| formula | symmetry | method | magnetic moment [μ_B/atom] |
|---|---|---|---|
| Ca₃Ga₂N₄ | C2/c | r2SCAN | 0.00 |
| ThPSe | P4/nmm | r2SCAN+rVV10 | 0.00 |